Simulation summary

crystal, symmetry, case, functional, remark, P 2p BE shift vs. pristine crystal [eV]
zinc-blende InP, "F-43m, No. 216", "pair made of substitutional Mg on the In site and antisite P on the In sublattice, charge -1, atom: P with 3 P at 2.21 to 2.26 Å, part of the defect", HSE06 ΔSCF on r2SCAN geometries, "such values missed their lab check, which had only other elements; one k-point can split like atoms by about 0.3 eV", 1.41